Ti3SiC2(0001) [P63/mmc]/Ga2AsP(100) [P-4m2] [zincblende (110)] interface by r²SCAN+rVV10 (remark: this method failed a lab check: work of separation) => work of separation 3.23 J/m²
P4/mmm MnPt(110) on I4/mmm Nd2O2Te(102) by r²SCAN+rVV10 (remark: this method failed a lab check: work of separation) => work of separation 1.35 J/m²